First-principles data

underdense amorphous InGaZnO$_{4}$ of density 4.75 g/cm³, Ga atom (neighbours O at 1.82, 1.84, 1.85 and 1.89 Å; nearest metal Zn at 2.71 Å; 4.13 Å from the defect) at an O vacancy (charge +1; the missing O was bonded to 2 In, 1 Ga and 1 Zn; nearest metals Ga at 1.9 Å, Zn at 2.4 Å, In at 2.7 Å, In at 2.8 Å and Zn at 3.4 Å) by LAK on r2SCAN geometries (remark: a learned potential made the glass; this form is never the stable one in HSE06) -> net s spin on the atom (in its PAW sphere) 0.002 electrons, net p spin on the atom (in its PAW sphere) 0.003 electrons, net d spin on the atom (in its PAW sphere) 0.001 electrons
OH-covered SiO$_{2}$ (0001) surface (α-quartz model) with 9.7 silanediol-type hydroxyls per nm², counted as OH, etch step (*O)SiF3 + HF(g) + HF(g) → *OH + HF(g) + SiF4(g) (HF breaking the last Si-O back bond, with a second HF as the proton's relay; once the site has reacted with 1 HF), lateral cell area of 1.44 nm² by r2SCAN+rVV10 (remark: other bonds change too) -> length of the new O-H bond in the product 0.98 Å